DFT results

PBEsol ΔSCF on r²SCAN+rVV10 geometries gives a Zr atom (in a molecule with no bond to the surface; bonded to 4 N) of intact adsorbed Zr(NEtMe)4 on α-cristobalite SiO2 (101) with a trimethylsiloxy grafting density of 2.4 nm⁻² and a surface OH density of 2.4 nm⁻² (adsorption density 0.61 nm⁻²) (remark: its lab check passed, but had no case like this; one of several forms of this termination; its calibration, in a metal, may not carry over; less sure for a transition metal in a compound) a core-level Zr 3d5/2 binding energy (from the vacuum level of the adsorbate-free surface, calibrated to one measured line) of 184.24 eV.